Computed values

- beta-silicon nitride, pair made of the hydrogen interstitial and silicon on the nitrogen site (H_i–Si_N), on the N site with 3 Si neighbours at a mean 1.74 Å, net spin 0 μB at charge 0 and 1 μB at charge -1: DFT-r2SCAN (remark: one charge is never the lowest (negative U); one vibration describes it poorly; from an extrapolated curve; such barriers missed their lab check, and real ones can be far lower) Marcus activation energy for electron capture by the defect in charge state 0 0.08 eV, classical barrier for hole capture at charge state -1 (configuration-coordinate diagram) 2.39 eV, Marcus hole-capture barrier, q = -1 1.43 eV
- baddeleyite-type hafnium oxide, pair made of the hydrogen interstitial and tin incorporated on the hafnium sublattice (H_i–Sn_Hf), net spin 0 μB at charge +1 and 1 μB at charge 0: DD-r2SCAN (remark: one charge is never the lowest (negative U); such barriers missed their lab check, and real ones can be far lower) Marcus activation energy for electron capture by the defect in charge state +1 0.01 eV
- alpha-quartz silica, pair made of the lithium interstitial and magnesium incorporated on the silicon sublattice (Li_i–Mg_Si), net spin 1 μB at charge 0 and 0 μB at charge -1: DFT-HSE06 (remark: other motions may carry the capture; the carrier moves to other atoms on the way, and a lower barrier may exist; such barriers missed their lab check, and real ones can be far lower) Marcus hole-capture barrier, q = -1 0.12 eV
- diamond cubic silicon, pair made of the carbon interstitial and nitrogen on a lattice site (C_i–N_Si), net spin 0 μB at charge +1 and 1 μB at charge 0: HISS (remark: other motions may carry the capture; the carrier changes its orbital on the way; such barriers missed their lab check, and real ones can be far lower) Marcus activation energy for electron capture by the defect in charge state +1 0.32 eV
- hexagonal lanthanum oxide, carbon incorporated on the oxygen sublattice (C_O), net spin 0 μB at charge +6 and 1 μB at charge +5, in a metastable form at charge +6: DD-r2SCAN (remark: one charge is never the lowest (negative U); an unsure charge correction; other motions may carry the capture; such barriers missed their lab check, and real ones can be far lower) Marcus activation energy for electron capture by the defect in charge state +6 0.09 eV
- rutile germanium dioxide, nitrogen incorporated on the oxygen sublattice (N_O), net spin 1 μB at charge +4 and 0 μB at charge +3, in a metastable form at charge +3: DFT-HSE06 (remark: it has rearranged away from the named sites; the same atoms are lower as another defect; one charge is never the lowest (negative U); such barriers missed their lab check, and real ones can be far lower) Marcus activation energy for electron capture by the defect in charge state +4 0.35 eV, classical barrier for hole capture at charge state +3 (configuration-coordinate diagram) 0.17 eV, Marcus hole-capture barrier, q = +3 0.17 eV
- anatase TiO2 (I41/amd), Fe on Ti's site, net spin 3 μB at charge +1 and 4 μB at charge 0: DFT-r2SCAN (remark: the same atoms are lower as another defect; such barriers missed their lab check, and real ones can be far lower) Marcus activation energy for electron capture by the defect in charge state +1 0.16 eV
- rhombohedral lanthanum aluminate (R-3c), nitrogen incorporated on the oxygen sublattice (N_O), net spin 2 μB at charge +1 and 1 μB at charge 0: HISS (remark: one charge is never the lowest (negative U); the spin is unsure; such barriers missed their lab check, and real ones can be far lower) Marcus activation energy for electron capture by the defect in charge state +1 2.22 eV, classical barrier for hole capture at charge state 0 (configuration-coordinate diagram) 0.11 eV, Marcus hole-capture barrier, q = 0 0.08 eV
- monoclinic IGZO (P2/m), pair made of a zinc monovacancy and nitrogen incorporated on the oxygen sublattice (V_Zn–N_O), with its cations ordered, on the O site with 3 In + 1 Zn neighbours at a mean 2.12 Å, and after taking an electron on the O site with 2 Ga + 2 Zn neighbours at a mean 1.99 Å, net spin 0 μB at charge +3 and 1 μB at charge +2: HISS (remark: it has rearranged away from the named sites; the same atoms are lower as another defect; an unsure charge correction; such barriers missed their lab check, and real ones can be far lower) Marcus activation energy for electron capture by the defect in charge state +3 0.00 eV, classical barrier for hole capture at charge state +2 (configuration-coordinate diagram) 0.06 eV, Marcus hole-capture barrier, q = +2 0.03 eV
- ZB gallium arsenide, pair made of the hydrogen interstitial and selenium incorporated on the arsenic sublattice (H_i–Se_As), net spin 0 μB at charge +2 and 1 μB at charge +1, in a metastable form at charge +1: DFT-HSE06 (remark: one charge is never the lowest (negative U); the pair isn't bound at some charges; such barriers missed their lab check, and real ones can be far lower) Marcus activation energy for electron capture by the defect in charge state +2 0.00 eV, classical barrier for hole capture at charge state +1 (configuration-coordinate diagram) 0.29 eV, Marcus hole-capture barrier, q = +1 0.29 eV
- wurtzite gallium nitride (P6_3mc), pair made of a gallium monovacancy and germanium incorporated on the gallium sublattice (V_Ga–Ge_Ga), net spin 3 μB at charge +1 and 2 μB at charge 0: HISS (remark: the spin is unsure; such barriers missed their lab check, and real ones can be far lower) Marcus activation energy for electron capture by the defect in charge state +1 1.27 eV, classical barrier for hole capture at charge state 0 (configuration-coordinate diagram) 0.20 eV, Marcus hole-capture barrier, q = 0 0.18 eV
- HfSiO4 (I41/amd), vanadium (V, which isn't a vacancy) on Hf's site, net spin 1 μB at charge 0 and 2 μB at charge -1: DFT-r2SCAN (remark: the carrier changes its orbital on the way; such barriers missed their lab check, and real ones can be far lower) Marcus activation energy for electron capture by the defect in charge state 0 1.64 eV, Marcus hole-capture barrier, q = -1 0.24 eV